clean Ir(111), ordered monolayer of the alkyne C6H10 (R-C≡CH → RCC* + ½ H2, R = butyl), 5.24 molecules per square nanometre, with 1 in the computational cell by optB88-vdW on rev-vdW-DF2 geometries (remark: this kind of calculation missed its lab check; such changes were mostly too negative; noisy by about 0.05 eV) → WF shift vs. uncoated substrate -2.56 eV
BaF2 (bulk) [Fm-3m], etch reaction BaF2(s) + 2 pyridine(g) → BaF2(py)2(g) (py = pyridine) by ωB97M-V//r²SCAN+rVV10 (remark: only r2SCAN+rVV10 has a lab check's verdict) → net reaction energy per atom removed 2.66 eV
fluorine-terminated m-HfO2(-111) with a F surface density of 18.3 nm⁻², ligand transfer F* + SiCl(CH3)3 → Cl* + SiF(CH3)3, which hands Cl to a top Hf atom (originally bonded to 5 F and 3 O), 1.31 nm² slab cell by rev-vdW-DF2//r²SCAN+rVV10 (remark: r2SCAN+rVV10 missed its lab check on barriers; a lower path may exist; a surface atom is also pulled from its site; the starting site has a lower form; the surface is metastable, as it has a lower form) → reaction barrier with respect to the adsorbed reactant 1.47 eV, transition state energy with respect to the separated reactants 0.99 eV, reverse barrier from the adsorbed products 0.88 eV, maximum energy climb along the path through desorption, from any state to a later one 1.47 eV
bixbyite Y2O3, Zr_Y–Si_Y center, defect charge -1, C1 point symmetry by RPBE at r²SCAN's lattice → mean separation of the defect's silicon atom from 2 neighbouring oxygen atoms 1.732 Å
zinc-blende SiGe [F-43m], point defect Ir_Si, alloy with ordered site occupancy, spin-only moment 1 μ_B at charge state 0, 0 μ_B at charge state -1 by r²SCAN (remark: the same atoms are lower as another defect; the spin is unsure; such energies were too low in their lab check) → vertical optical transition energy for electron ionization at q = -1 0.22 eV, vertical emission energy for radiative capture of a hole by the defect in charge state -1 0.56 eV
Si solute at the Mo(110)∥BLG coincidence-lattice interface, one solute per 1.12 nm² of interface, 16:22 surface-cell match, rotation angle 6.2°, graphene under -0.1% and -2.6% in-plane strain by RPBE+D4 (remark: the same calculation in r2SCAN missed its lab check; an idealized interface, with no sites tried inside the graphene; its dispersion energy is unsure; its electronic state is unsure) → Rice-Wang ΔW_sep per solute, solute retained on the cleaved Mo surface (< 0 embrittling) -0.21 eV
amorphous multicomponent oxide with In, Ga and Zn cations in a mole ratio of 1:4:1, O atom (of a hydroxyl; neighbours Ga at 1.91 Å (which has 4 O), Zn at 2.19 Å (4 O), In at 2.37 Å (6 O); H at 0.989 Å; 0.99 Å from the defect) at interstitial H (charge +1; as a hydroxyl; nearest metals Ga at 2.3 Å, Zn at 2.3 Å, Ga at 2.4 Å, Ga at 2.5 Å and In at 2.8 Å), broadening of 1 eV, energy axis shifted so the ZnO peak matches experiment by LAK with a full core hole on r²SCAN geometries (remark: not checked against measurements; a learned potential made the glass) → σ_peak (O K-edge absorption, 1st of 3 peaks) 1.28 Mb, O K-edge absorption cross section at the 2nd of 3 peaks 1.26 Mb, O K-edge absorption cross section at the 3rd of 3 peaks 0.39 Mb
clean Mo(110), band of the antisymmetric C-H stretch of CH3 bonded to N (2 modes per cell) at the reacting site after the step NMe2* → NMe* + CH3* (earlier: NMe2 is adsorbed alone), 1.1 nm² per periodic cell by rev-vdW-DF2 (remark: not checked against measurements; the product may have lower forms) → per-cell infrared absorption intensity for light polarized normal to the surface 0.0 km/mol
pre-reaction complex for the gas-phase abstraction reaction Ti(CH3)Cl3 + NH2 → Ti(CH2)Cl3 + NH3, calculated as a doublet by ωB97X-D3(BJ) → net spin population (α − β) on the first reactant moiety 0.48
formation of IrH(Me-amd)I(CO) from Ir(Me-amd)(CO) and HI by gas-phase oxidative addition, Me-amd: N,N'-dimethylacetamidinate by ωB97X-D3(BJ) → q(Ir) (Hirshfeld, product) 0.20 e
amorphous ZrO2 on amorphous Al2O3, Zr atom (bonded to 4 O at 1.96 to 2.12 Å; 2.0 Å from the defect's centre; 0.7 Å into the amorphous ZrO2 from the interface) at an O vacancy (charge 0; 1.1 Å into the amorphous Al2O3 from the interface) in a stack by HSE06 (remark: one small model of the interface) → zirconium partial atomic charge (IAO scheme, ground state) 1.50 e
amorphous InZnO_x (In/Zn = 2/1), Zn atom (bonded to 4 O; 2.91 Å from the defect) at interstitial H (charge -1; as H on metal; nearest metals In at 1.9 Å, In at 2.0 Å, Zn at 2.9 Å, In at 3.1 Å and In at 3.1 Å) by r²SCAN (remark: not checked against measurements; a learned potential made the glass; usually not the lowest form at this charge; without the cell's charged background, about 0.2 eV higher per unit of positive charge; with the core hole its sign may differ) → initial-state Zn 1s binding energy relative to the average for zinc in the defect-free film -0.16 eV, initial-state Zn 1s core-level binding energy shift relative to the same atom in the defect-free structure -0.19 eV
polar orthorhombic (Pca21) HfO2 with Y on 12.5% of the cation sites and compensating vacancies on 3.12% of the O sites, (111) film at +2% biaxial strain, one quasi-random Hf28Y4O62 cell by r²SCAN+rVV10 → average QTAIM atomic charge of Hf 2.73 e
gold (100) surface, bare before adsorption, with 5.9 × 10¹⁴ I atoms/cm² adsorbed, 1.34 nm² slab cell by r²SCAN+rVV10 → ⟨q_Bader⟩, added I, CN_Au = 2 -0.11 e, mean length of the I-Au bonds formed by added I with Au coordination number 2 2.735 Å
O at the coincidence interface of Cu(111) with W(110), one solute atom per 1.11 nm², matched at 10:8 surface cells, rotated by 5.3°, W strained by -0.3% and -2.3% by PBEsol (remark: not checked against measurements; an idealized interface, with no sites tried inside the W) → energy change on moving the solute from an interstitial site in bulk Cu to the most stable segregation site -1.56 eV
TiSi [Pnma], interstitial In by PBEsol on r²SCAN geometries (remark: not checked against measurements; it pushes an atom of Si off its site) → solution energy of In relative to bulk In 5.69 eV
unpassivated (10-10) face of wurtzite ZnO, ordered monolayer of the phosphonic acid C11H25O3P (R-PO(OH)2 → RPO3H* + H*, R = undecyl, H* on a surface anion) by optB88-vdW on rev-vdW-DF2 geometries (remark: not checked against measurements; a small difference, which magnifies errors; at one density or more, a proton has passed between the heads, so the equation gives their average form) → ΔE per added molecule (2.98 → 3.98 molecules/nm², ΔE < 0 favorable) -3.4 eV
gaseous Cu(Me-amd)2, name: bis(N,N'-dimethylacetamidinato)copper by binary-encounter-Bethe (BEB) theory on G0W0 levels//ωB97X-D3(BJ) (remark: not checked against measurements) → maximum of the total ionization cross section σ_ion(E) for electron collisions 35.8 Å², incident electron energy at maximum ionization cross section 78 eV
Ge, v_Ge–N_Ge center, at the measured lattice, charge 0, spin 1/2, about Cs symmetry, nucleus: Ge with 4 Ge at 2.44 to 2.47 Å, 4.17 Å from the atom with the most spin, mean of 2 alike by r²SCAN on HSE06 geometries (remark: probably depends on the cell's size; sensitive to the k-mesh) → local spin population from Voronoi analysis 0.037 electrons
clean AlN(10-10) surface, reaction N2H4(g) → N2H3* + H* (dissociative adsorption; N2H3 goes to the Al atom and H to the N atom) at two top atoms that face each other across a trough (bare Al and bare N), A_cell = 1.23 nm² by RPBE//r²SCAN+rVV10 (remark: r2SCAN+rVV10 missed its lab check on barriers) → ΔE‡ relative to the adsorbed reactants 0.06 eV, TS energy relative to isolated reactants -1.75 eV, reverse barrier 0.69 eV
near-interfacial V_Si center in a HfO2-on-Si(001) stack, 8.5 Å into the Si from interface 2, the lower (001) face of Si against HfO2, at a site bonded to 4 Si by HSE06 (remark: one site in one model) → total spin moment in charge state +1 1 μB, nearest Si–Si spacing across the vacancy for q = +1 2.93 Å, highest Hirshfeld atomic spin density, on Si, q = +1 0.45 μB
GaN, v_N–Mn_Ga center, charge 0, spin 5/2, about Cs symmetry, nucleus: Mn with 3 N at 2.06 Å, part of the defect and with the most spin by PBEsol on HSE06 geometries → local spin population from Voronoi analysis 4.304 electrons
orthorhombic perovskite PbZrO3 [Pbam], point defect P_i by r²SCAN with HSE06 band edges (remark: a lower state may be missing) → ZPL of the conduction-band-to-defect transition (initial charge state +4) 2.22 eV, relaxation energy for electron capture in charge state +4 0.92 eV, avg. phonon energy (e⁻ capture at q = +4) 64 meV, lower-bound Huang-Rhys factor for capture of an electron by the defect with charge +4 14.4, classical CC-diagram barrier to nonradiative electron trapping by a defect of charge +4 0.46 eV, emission FWHM at 300 K for electron capture in charge state +4 0.62 eV
the third transition state in the aqueous cleavage of the Si-O bond of SiF3-OTi(OH)3 (a cluster model of a silicate of Ti) by water, 3 further explicit waters, in pure water, associative path; at this point: Si-O breaks by B3LYP-D4/C-PCM (remark: the vibrations don't confirm a saddle) → Si–O distance to the leaving group 2.635 Å, imaginary frequency magnitude 26 1/cm
hydroxylated rutile-SnO2(110) carrying 4.7 terminal OH nm⁻² and 4.7 bridging OH nm⁻², reaction O-H* + O-SnBr3* → (O)2SnBr2* + HBr (later ligand exchange; following O-H* + SnBr4 → O-SnBr3* + HBr; the grafted Sn is bonded to one O and one OH of the surface), in-plane supercell area 1.29 nm² by r²SCAN+rVV10 (remark: sensitive to the slab's thickness) → change in activation barrier due to zero-point energy -0.12 eV, ΔE_ZPE of the reaction, with the products at infinite separation -0.14 eV
WC [P-6m2], P trapped at a vacancy of C by r²SCAN (remark: not checked against measurements; the small cell strains the interstitial, raising its energy) → log₁₀(N_vac/N_host) for a trapped P fraction of 0.5 at T = 100 °C -100.0, log₁₀(N_vac/N_host) for a trapped P fraction of 0.5 at T = 400 °C -55.2, log₁₀(N_vac/N_host) for a trapped P fraction of 0.5 at T = 800 °C -34.4
Si(111) covered by 1 ML F (one per top Si atom), etch step (*Si)SiF3 + Br(g) → *Si• + SiBrF3(g) (Br• breaking the last Si-Si back bond; once the site has reacted with 2 F2), 1.15 nm² slab cell by r²SCAN+rVV10 (remark: an adsorbed atom starts beneath the surface; without the halogen atom's spin-orbit coupling) → zero-point vibrational energy correction to the TS energy, with separated reactants as the zero of energy -0.01 eV, zero-point correction to the adsorption energy before reaction 0 eV, zero-point correction to ΔE_r, non-interacting reactants to non-interacting products 0.00 eV
amorphous GaZnO_x (Ga/Zn = 1/1), Ga atom (bonded to 4 O; 3.15 Å from the defect) at interstitial H (charge -1; as H on metal; nearest metals Ga at 1.5 Å, Zn at 2.1 Å, Ga at 2.7 Å, Zn at 2.9 Å and Ga at 3.1 Å) by r²SCAN (remark: such values missed their lab check; a learned potential made the glass; usually not the lowest form at this charge) → C_Q(⁷¹Ga) -10.9 MHz, η (EFG) 0.49
vacancy-compensated Be-doped Pca2₁ ZrO2, Be on 3.12% of cation sites and vacancies on 1.56% of O sites, (001) layer under equibiaxial strain of -2%, one Zr31BeO63 special quasi-random cell, domain-wall-free polarization reversal through the tetragonal phase by PBEsol (remark: the same calculation in r2SCAN+rVV10 missed its lab check; real films switch at far lower fields) → intrinsic E_c from the steepest slope of the path (forward) 8.3 MV/cm, backward intrinsic coercive field (maximum-slope estimate from the switching path) 10.8 MV/cm
reaction of Al(C2H5)3 with HBr to form Al(C2H5)2Br and C2H6 in the gas phase by PW6B95-D3(BJ)//ωB97X-D3(BJ) → Δ_rH(298 K) -188.4 kJ/mol
(101) face of α-cristobalite (SiO2) bearing 4.9 single silanols (≡Si–OH) per square nanometre, reaction O-Sn(NMe2)3* + N2H4 → O-Sn(NMe2)2(NHNH2)* + HNMe2 (co-reactant's ligand exchange; following O-H* + Sn(NMe2)4 → O-Sn(NMe2)3* + HNMe2; the grafted Sn is bonded to one O of the surface), A_cell = 1.63 nm² by r²SCAN+rVV10 (remark: not checked against measurements) → adsorption energy E_ads of the reactant (negative = exothermic) -0.96 eV, energy of the separated products relative to the separated reactants -0.08 eV, reaction energy at the best site found, after byproduct desorption and relative to the separated reactants -0.22 eV, ΔE (separated reactants → adsorbed products, before desorption) -0.90 eV, desorption energy of the gaseous byproduct 0.81 eV
clean InP(001)-2×4 with mixed dimers, reaction InCl(g) → InCl* (adsorption of a growth species), 2.77 nm² cell by RPBE//r²SCAN+rVV10 (remark: not checked against measurements) → adsorption energy, E_ads < 0 for a bound state -0.59 eV